First-principles data

According to r2SCAN+rVV10, hydroxylated monoclinic HfO2(001), with 7.6 bridging OH per nm², after replacing 0.9 OH per nm² by Cl (1.05 nm² cell) has an avg. Bader partial charge prior to modification, surface Hf binding 1 added Cl of 2.71 e, a post-modification mean Bader charge of surface Hf bound to 1 added Cl of 2.67 e, a starting mean length of the surviving Hf–O back bonds at surface Hf to which 1 added Cl will be bonded of 2.123 Å and a mean bond distance from surface Hf carrying 1 added Cl to its back-bonded O neighbors, intact bonds, after modification of 2.111 Å.